* wolframite-type scandium tantalate, $\mathrm{Mo_{Ta}}$ defect, 1 in 4: BEEF-vdW net spin magnetization integrated over the cell 1 Bohr magnetons, largest on-site spin moment 0.781 Bohr magnetons
* PdNi$_{2}$Si$_{4}$(11-20) surface (R-3m), 9.1 Å film: DFT-r2SCAN D(E) averaged from about 0.2 eV below to about 0.2 eV above E$_{F}$ 0.291 states/eV per atom
* Eu$_{2}$RuH$_{6}$(110) surface (Fm-3m), 10.4 Å film: DFT-r2SCAN E$_{vac}$ − E$_{F}$ 2.7 eV
* perovskite strontium ferrate(IV), $\mathrm{Cd_{Fe}}$ defect, 1 in 7: DFT-HSE06 D(E) averaged from about 0.4 eV below to about 0.4 eV above E$_{F}$ 0.070 states/eV per atom, spin polarisation in the vicinity of the Fermi level 99.10 %, net spin magnetization integrated over the cell 22 Bohr magnetons, largest on-site spin moment 3.322 Bohr magnetons
* Ba$_{2}$CaTaO$_{6}$ (C2/m): SevenNet-l3i5 (machine-learned potential) (remark: without LO-TO splitting) highest-frequency Γ mode without LO–TO splitting 726 cm^-1
* Au$_{5}$Cu$_{2}$(110) surface (C2/c), 8.9 Å film: DFT-HSE06 E$_{vac}$ − E$_{F}$ 4.9 eV
* ordered Mg$_{0.4}$Cd$_{0.6}$S$_{0.8}$Se$_{0.2}$(11-20) surface (R3m), 6.2 Å film: DFT-PBEsol γ$_{surf}$ 0.5 J/m²
* ordered HgSn$_{0.5}$Si$_{0.5}$As$_{2}$(100) surface (I-4), 12.0 Å film: HISS computed minimum direct band gap 1.334 eV
* Ga8Te3Se5, As substituting for Se (site 1 of 5) in a sheet, 10% As: DFT-r2SCAN height difference Δz between the highest and lowest atoms 4.958 Å, average bond length at the dopant site (3 nearest neighbors) 2.441 Å, areal strain based on area per atom 0.793 %
* ordered MoSe$_{1.5}$Te$_{0.5}$ (Pm), sheet, 2 layers: rVV10 cleaving energy 0.5 J/m²
* FeCo4 (R-3m), (0001) surface, 12.0 Å film: DFT-r2SCAN magnetic moment 2.0 μB per atom
* diiron boride (Fe$_{2}$B) (I4/mcm), $\mathrm{Pt_{Fe}}$ defect, 1 in 16: PBEsol+DMFT largest long-lived d-shell local moment in the paramagnetic state 1.069 Bohr magnetons, largest equal-time local magnetic moment of any d shell 2.012 Bohr magnetons
* MgLa$_{3}$Al$_{2}$(10-10) surface (P-3m1), 9.3 Å film: SOGGA E$_{vac}$ − E$_{F}$ 3.2 eV
* CoGa4Al (I4/mcm), neutral Al-on-Ga antisite, 24-atom cell, from the pure elements: DFT-HSE06 (remark: doubtful: it includes the strain energy of another functional's geometry) formation energy E$_{f}$ -0.2 eV
* MnNi$_{5}$Zn$_{6}$(001) surface (Immm), 5.6 Å film: PBEsol+DMFT largest long-lived d-shell local moment in the paramagnetic state 3.149 Bohr magnetons, largest equal-time local magnetic moment of any d shell 3.333 Bohr magnetons
* Ni3CuAl4 (Im-3m), neutral Ni vacancy, 32-atom cell, from the pure elements: DFT-PBEsol formation energy E$_{f}$ 1.3 eV
* Fe$_{6}$AlGe (P-6m2), $\mathrm{Al_{Fe}}^{0}$ defect (site 2 of 2), 24-atom cell, from the pure elements: DFT-PBEsol formation energy E$_{f}$ -0.2 eV
* Ba$_{2}$SrZr$_{2}$PbO$_{9}$ (P-3m1): DFT-PBEsol ΔH$_{f}$ -2.9 eV atom⁻¹
* Cu$_{5}$Al$_{2}$Si(100) surface (I4/mmm), 7.5 Å film: DFT-r2SCAN (remark: doubtful: the cells may differ in a second way, such as a distortion that only some of them made, so their differences needn't come from the stated change) geometric slab thickness excluding atomic radii 5.874 Å, minimum interatomic distance 2.307 Å
* ScRu$_{2}$RhGa$_{4}$ (R-3m), $\mathrm{Ge_{Ga}}$ defect (next to 6 Ga, 3 Rh, 4 Ru and 1 Sc), 1 in 16: r2SCAN+D3(BJ)-ATM substitution energy 0.5 eV
* ordered PbSn$_{2}$S$_{1.5}$Se$_{1.5}$(110) surface (P2/m), 7.2 Å film: DFT-r2SCAN γ$_{surf}$ 0.2 J/m²
* MgHfO3 (R-3), (10-11) surface, 17.5 Å film: DFT-r2SCAN ionization potential (IP) 6.5 eV
* ordered Mg$_{0.4}$Zn$_{0.6}$Se$_{0.8}$Te$_{0.2}$ (R3m): WC directionally averaged hole effective mass (harmonic mean) 0.414 m0
* ordered K$_{0.6}$Na$_{0.4}$I(010) surface (Immm), 6.8 Å film: DFT-r2SCAN electron affinity 1.4 eV
* Pt$_{6}$Ag$_{2}$Zn (Fmmm): MACE-MPA-0 (machine-learned potential) Voigt–Reuss–Hill shear modulus 55.50 GPa, Hill-averaged Young's modulus 150.7 GPa, maximum zone-centre vibrational frequency of the computational cell 169.5 cm^-1, Poisson's ratio from the Hill-averaged bulk and shear moduli 0.357, polycrystalline longitudinal elastic wave velocity v$_{l}$ 3.839 km/s, v$_{t}$ (polycrystal) 1.810 km/s
* NbMoN (P4/nmm), (100) surface, 6.1 Å film: DFT-PBEsol D(E) averaged from about 0.2 eV below to about 0.2 eV above E$_{F}$ 0.674 states/eV per atom
* MgHfN2 (I41/amd), Au substituting for Mg, 1 in 8: r2SCAN0 (remark: doubtful) computed electronic gap between occupied and empty levels 0.000 eV, net spin magnetization integrated over the cell 0.500 Bohr magnetons, largest on-site spin moment 0.195 Bohr magnetons
* TiCo$_{4}$Ge$_{6}$(100) surface (I-42m), 9.1 Å film: DFT-HSE06 magnetic moment 0.4 μB per atom
* ordered Mg$_{0.5}$Hg$_{0.5}$S (P1): DFT (LDA) computed largest eigenvalue gap in the neighborhood of the Fermi level 0.844 eV, computed electronic gap between occupied and empty levels 0.844 eV
* SrSnS$_{2}$(010) surface (P2$_{1}$/m), 10.4 Å film: DFT-HSE06 electron affinity 3.0 eV
* Li$_{2}$Cu$_{2}$TiS$_{4}$ (I-42m): DFT-r2SCAN volume 19 A^3/atom
* Ga3B5N7As (R3m), Be substituting for B (site 3 of 5), 20% Be: r2SCAN+D3(BJ) a-axis lattice constant 2.781 Å, c 62.76 Å, average bond length at the dopant site (4 nearest neighbors) 1.755 Å, volumetric strain based on volume per atom -1.412 %